Computed values

Calculations on neutral O_i in rhombohedral CGeSi2 (R3m, #160) (28-atom cell) with GFN1-xTB (tight binding) yield a density of states within about 0.4 eV of the Fermi level of 0.152 states/eV per atom.